Computed values

| compound | case | functional | remark | absolute IR intensity A per cell (E-field perpendicular to the surface) [km/mol] |
|---|---|---|---|---|
| Si(100)-(2×1):H,NH2 (one of each per dimer, NH2 at the same end of every dimer in a row) | band of the rock of CH2 bonded to C and N (mixed with the rock of CH3 bonded to C; one mode per cell) at the reacting site after the step N-H* + Hf(NEtMe)4 → N-Hf(NEtMe)3* + HNEtMe, lateral cell size 1.2 nm² | DFT (PBEsol) | not checked against measurements; the product may have lower forms | 0.0 |
| adsorbate-free β-Si3N4(0001) surface | band of the N-C stretch of CH2 bonded to C and N (mixed with the C-C stretch of CH3 bonded to C; the 3rd highest in wavenumber of 4 such; 2 modes per cell) at the reacting site after the step Hf(NEtMe)4 → Hf(NEtMe)3* + NEtMe*, lateral cell size 1.5 nm² | r2SCAN+rVV10 | not checked against measurements; the product may have lower forms | 53 |